Calculated properties

Q: What does r²SCAN give for CaC2O2N2 [R3c] (at 300 K)?
A: The upper cut-off frequency enclosing 50% of the integrated spectral thermal conductivity κ(ω) for 100 nm grains is 83 1/cm and the upper cut-off frequency enclosing 90% of the integrated spectral thermal conductivity κ(ω) for 100 nm grains is 323 1/cm.

Q: What does r²SCAN give for IrMg<sub>3</sub> [P6<sub>3</sub>cm]?
A: The plasma frequency along the a axis is 4.5 eV and the c-axis plasma frequency is 4.4 eV.

Q: What does r2SCAN + spin-orbit coupling give for As<sub>3</sub>In<sub>5</sub>Se<sub>3</sub> [Pmm2] (remark: The undoped crystal's own electrons and holes change the coefficient by 10 μV/K or more up to 10¹⁹ per cm³ at 600 K and up to 10¹⁹ at 900 K, and the second set's often at heavier doping and lower temperature too. Those values, of which some even have their sign reversed, hang on the gap, and on giving electrons and holes the same relaxation time. r2SCAN usually makes a gap too narrow. HSE06 gives these bands a gap of 0.85 eV)?
A: The thermoelectric power of the undoped crystal at room temperature is -570 uV/K, the thermoelectric power of the undoped crystal at 600 K is -291 uV/K and the thermoelectric power of the undoped crystal at 900 K is -208 uV/K.

Task: estimate the HSE06 + spin-orbit coupling result for holes in AlBiO<sub>3</sub> [Pmc2<sub>1</sub>].
Answer: highest power factor normalised by the relaxation time at room temperature 9.5 ×10¹⁰ W/(m K² s), highest power factor normalised by the relaxation time at 600 K 27 ×10¹⁰ W/(m K² s) and highest power factor normalised by the relaxation time at 900 K 45 ×10¹⁰ W/(m K² s)

Q: What does r²SCAN give for the Th 4f core level of half-Heusler NiSnTh (reference: thorium, in space group 225)?
A: The core-level binding energy referenced to the VBM is 333.38 eV, the core-level binding energy shift is 0.28 eV, the ΔBE (initial-state contribution) is -0.37 eV and the relaxation contribution to the binding energy shift is 0.66 eV.

Q: What does r2SCAN+rVV10 give for Ba2CaGa2As4 [C2/m] (at 300 K)?
A: The phonon thermal conductivity (κ<sub>ph</sub>) is 2.0 W/(m·K), the k<sub>L</sub> (no isotope scattering) is 2.0 W/(m·K), the κ<sub>ph</sub> with boundary scattering for 100 nm grains is 1.5 W/(m·K), the lattice thermal diffusivity α<sub>L</sub> is 1.3 mm²/s, the isochoric heat capacity per unit volume is 1.49 MJ/(m³ K) and the mode-heat-capacity-weighted average anharmonic linewidth as a percentage of frequency is 1.9.

Q: What does r²SCAN give for F<sub>6</sub>SrZn<sub>2</sub> [C2/m] (remark: has imaginary modes)?
A: The most negative vibrational frequency of the lattice is -26 1/cm, the maximum phonon frequency is 486 1/cm and the highest longitudinal-optic mode frequency at the Brillouin zone centre is 486 1/cm.

Q: What does r2SCAN+rVV10 give for Ba<sub>3</sub>BiLaS<sub>6</sub> [R-3c] (calculated at 600 K)?
A: The heat-carrier mean free path (median) is 10 nm, the median group velocity v<sub>g</sub> of the heat carriers is 2.1 km/s and the median τ<sub>ph</sub> (heat carriers) is 4.5 ps.

Task: estimate the r2SCAN+rVV10 result for ordered Ga<sub>0.75</sub>Al<sub>0.25</sub>Se [P6<sub>3</sub>mc] (calculated at 300 K).
Answer: phonon thermal conductivity (κ<sub>ph</sub>) 17 W/(m·K), k<sub>L</sub> (no isotope scattering) 19 W/(m·K), κ<sub>ph</sub> with boundary scattering for 100 nm grains 8.4 W/(m·K), lattice thermal diffusivity α<sub>L</sub> 11 mm²/s, isochoric heat capacity per unit volume 1.56 MJ/(m³ K) and mode-heat-capacity-weighted average anharmonic linewidth as a percentage of frequency 0.68

Task: estimate the r²SCAN result for L12 Pd3Sn [Pm-3m].
Answer: average linear CTE at 100 K 11.4 ppm/K, average linear CTE at 200 K 13.8 ppm/K, average linear CTE at room temperature 14.4 ppm/K, average linear CTE at 400 K 14.6 ppm/K, average linear CTE at 500 K 14.7 ppm/K and average linear CTE at 700 K 14.8 ppm/K
In experiments on it, the linear thermal expansion coefficient is 12.8 10⁻⁶/K (293 K).

Task: estimate the r²SCAN result for Gd<sub>2</sub>Hf<sub>2</sub>O<sub>5</sub>S<sub>2</sub> [I4/mmm] (calculated at 300 K).
Answer: median group velocity v<sub>g</sub> of the heat carriers in the most thermally resistive direction 1.9 km/s and median lifetime of heat-carrying phonons along the direction of lowest thermal conductivity 47 ps

Q: What does r2SCAN+rVV10 give for NaGdSe2 [R-3m] (remark: without LO-TO splitting)?
A: The highest phonon wavenumber at q = 0 (without LO–TO splitting) is 189 1/cm.